DFT results

We ran PET-MAD-S 1.6 (machine-learned potential) on ordered In$_{0.875}$Al$_{0.125}$P$_{0.5}$As$_{0.5}$ in Pm and found that its shear modulus (Hill average) is 28.61 GPa, its Young's modulus (Hill average) is 74.33 GPa, its Poisson's ratio (Hill average) is 0.299 and its Vickers hardness (empirical estimate) is 4.319 GPa.
When ThP2S6 in P42/m is calculated with r2SCAN, the volume is 27.2 Å³ per atom.
We ran HSE06 on ordered PbSe$_{0.125}$S$_{0.625}$Te$_{0.25}$ in Fmm2 (remark: doubtful: the cell's symmetry or starting geometry may have kept it from a lower structure) and found that its calculated band gap is 0.98 eV.
We ran B1WC on Pd$_{3}$NiZrHf$_{2}$As$_{4}$ in Cm (remark: doubtful: it includes the strain energy of another functional's geometry) and found that its energy of mixing from Hf2ZrNi4As4 and Hf2ZrPd4As4 in the I-42m structure is 3.507 meV/atom.